Simulation summary

Calculations on Li5O4Ru in C2/m with TM yield an orientationally averaged effective hole mass (harmonic average) of 2.451 m0 and a maximum site-projected spin moment of 2.181 μ_B.
Calculations on AlNbO4 in P21212 (ε_biax = +1% in the (100) plane, all other strains zero) with hybrid DFT (HSE06) yield a calculated band gap of 3.8 eV.
Calculations on AgCuHgSe4Sn in Ama2 with hybrid DFT (HSE06) yield a density of states within about 0.4 eV of the Fermi energy of 0.100 states/eV per atom.
With rVV10, we obtain for Ca6I6O2S in P-31m a bulk modulus of 28 GPa.
Calculations on GaLa2NiO6 in C2/m (collinear AFM, moments changing sign from one (110) plane to the next) with DFT (r2SCAN) yield a cell volume per atom of 12 Å^3/atom.
Calculations on Te3Y8 in C2/m ((100) in-plane biaxial strain of -1%) with PET-OMAD-S (machine-learned potential) yield an E(ε) − E(0) of 1.720 meV/atom and a mean in-plane stress (negative in compression) of -0.970 GPa.
With hybrid DFT (HSE06), we obtain for Al4As4SZn in R3m a calculated band gap of 2.1 eV.
Calculations on AuHf2SbTi4 in Pm with hybrid DFT (HSE06) yield a heat of formation of -0.3 eV atom⁻¹.
Calculations on Ba3CaTe4 in P4/mmm with DFT (LDA) yield a wavenumber of the lowest-lying optical phonon at the Brillouin zone centre (negative if imaginary) of 29.25 cm⁻¹.
Calculations on Tl2PBi in I-42d (+1.5% shear strain between [001] and [110]) with DFT-PBEsol yield a density of states within about 0.2 eV of the Fermi energy of 0.141 states/eV per atom, an E(ε) − E(0) of 0.482 meV/atom and a stress in shear of 0.299 GPa.
With DFT (r2SCAN), we obtain for wurtzite-stannite Cu2MgSe4Si (uniaxial ε_[010] = +1%, ε⊥ = 0) an orientationally averaged effective hole mass (harmonic average) of 0.539 m0, an E(ε) − E(0) of 0.582 meV/atom and a uniaxial normal stress (compression negative) of 0.951 GPa.
Measurements on unstrained BaSi2 (orthorhombic BaSi2 type, Pnma) find a density of 3.54 g/cm³. With hybrid DFT (HSE06), we obtain for BaSi2 in P4332 ((001) in-plane biaxial strain of -1.2%) a mass per unit volume of 4.313 g/cm^3, a mean NN distance of 2.731 Å, a shortest Ba nearest-neighbour distance of 3.342 Å, a longest center-to-vertex distance in the Ba coordination polyhedron of 3.392 Å and a strain component in the direction normal to (001) of 1.004 %.
With DFT-PBEsol, we obtain for Ti2MnFe in Fm-3m a lattice parameter a of 5.849 Å, a mass per unit volume of 6.854 g/cm^3 and a mean NN distance of 2.533 Å.
Calculations on Zr2Te in P63/mmc (on the lattice of Ti2Te) with DFT (r2SCAN) yield a bulk modulus of 190 GPa.
With hybrid DFT (HSE06), we obtain for As3MnNi4Y2 in P-4m2 (in the unit cell of Y2MnNi4P3) a net spin moment of 0.4 μB/atom.
With DFT-PBEsol, we obtain for Co5In2Ni in R3m ((10-10) in-plane biaxial strain of +2%) a cell volume per atom of 13 Å^3/atom.
With BEEF-vdW, we obtain for Co5Ge in Cmmm a cell volume per atom of 11 Å^3/atom.
With WC, we obtain for a sheet of ReMoTe4 a density of states within about 0.2 eV of the Fermi energy of 0.367 states/eV per atom.
With r²SCAN+SOC, we obtain for Sc5PdSn4 in P4/mmm (remark: doubtful: it includes the strain energy of another functional's geometry) a heat of formation of -0.6 eV atom⁻¹.
Calculations on Ag2CuSn3Y3 in P-62m with PET-MAD-S 1.6 (machine-learned potential) yield an arithmetic mean of the Voigt and Reuss shear moduli of 33.69 GPa, a VRH Young's modulus of 88.17 GPa, an elastic tensor component C11 of 120.0 GPa, an elastic tensor component C12 of 46.13 GPa, an elastic tensor component C13 of 64.25 GPa and an elastic tensor component C33 of 101.6 GPa.
Calculations on Hf2InP in P63/mmc (ε_biax = +1.5% in the (0001) plane, all other strains zero) with DFT (r2SCAN) yield a density of states within about 0.2 eV of the Fermi energy of 0.298 states/eV per atom, an E(ε) − E(0) of 7.010 meV/atom and a mean in-plane stress (negative in compression) of 3.567 GPa.
With MACE-MPA-0 (machine-learned potential), we obtain for Cd5NiTi2 in I4/mmm an elastic tensor component C44 of 46.91 GPa, a ν (Hill average) of 0.343, an aggregate compressional wave velocity VP of 3.881 km/s, a transverse wave speed cT in a polycrystalline solid of 1.898 km/s and an elastic Debye temperature θD of 240.2 K.
With DFT (LDA), we obtain for GeSe3Ti in R-3 (remark: doubtful) a maximum site-projected spin moment of 0.000 μ_B.
With r²SCAN+rVV10, we obtain for Nb4Pt3Rh in Pmmm a cell volume per atom of 16 Å^3/atom.
With BEEF-vdW, we obtain for Sc2Se3 in Fddd (+3% uniaxial strain along [001], other dimensions held) (remark: doubtful) an electron effective mass of 0.51 m0.
With rVV10, we obtain for C16H16N2Te4 in P-1 an electron effective mass of 2.39 m0.
Calculations on AsS in C2/c (pressurized to 4.5 GPa) with DFT (LDA) (remark: doubtful) yield an electron effective mass of 0.37 m0.
With HSEsol, we obtain for Al6CoCu2Ir in P3m1 a calculated band gap of 0.0 eV.
As measured, unstrained GeMn3 (D0_22, I4/mmm) has a saturation moment per atom of 0.23 μB (298 K, composition Mn3.4Ge). Calculations on GeMn3 in Pm-3n (in the unit cell of Mo3Ge) with PBEsol+SOC yield a net spin moment of 2.4 μB/atom.
Calculations on MgSc2Fe in P4/mmm (-2% biaxial strain in the (001) plane) with DFT (r2SCAN) yield a cell volume per atom of 19 Å^3/atom.
With MACE-MPA-0 (machine-learned potential), we obtain for CoAu3 in I4/mmm (remark: not the ground state) a wavenumber of the lowest-lying optical phonon at the Brillouin zone centre (negative if imaginary) of 77.55 cm⁻¹.
Calculations on SbTi3 in Cmcm with DFT (LDA) yield a density of states within about 0.2 eV of the Fermi energy of 1.104 states/eV per atom.